Computed values

[r2SCAN] Ca3LaS4 [Cmmm]: formation enthalpy = -2.41 eV per atom
[r2SCAN] TaCrAl [Amm2]: logarithmic volume derivative of the magnetic moment = 6.46, inverse volume compressibility = 172 GPa
[r2SCAN+rVV10] C14H18N2O [P-1]: number of electrons in occupied 2p states per N atom = 3.5, occupied N 2p band center relative to the valence band maximum = -5.40 eV
[r2SCAN] La2Rh2Au3 [C2/m]: L* value = 76, CIELAB red-green coordinate a* = -1, CIELAB b* = -1, chroma in the CIE L*a*b* colour space = 1
[r2SCAN+rVV10] C4H4ClN3 [P21/c]: density of states effective mass for electrons = 5.0 m0, effective density of states for electrons at room temperature = 2.8e+20 cm⁻³, energy offset of the second conduction band from the first = 0.04 eV, hole mass = 12 m0, hole DOS mass mdh = 14 m0, VB effective density of states at room temperature = 1.3e+21 cm⁻³
[r2SCAN] MgInSn3 [Ama2] (remark: metallic, and in good metals electrons carry most of the heat): bulk modulus divided by modulus of rigidity = 3.38, longitudinal sound velocity vL = 3.09 km/s, transverse wave speed cT = 1.42 km/s, average sound velocity = 1.60 km/s, characteristic Debye temperature Θ = 155 K, theoretical minimum κL = 0.35 W m-1 K-1
[r2SCAN] SrRh2Sb2 [I4/mmm]: calculated SOC-corrected band gap = 0.00 eV
[r2SCAN] Pt2Ga [P63/mmc]: 450 nm reflectance = 50 %, 550 nm reflectance = 57 %, 633 nm reflectance = 60 %, 650 nm reflectance = 61 %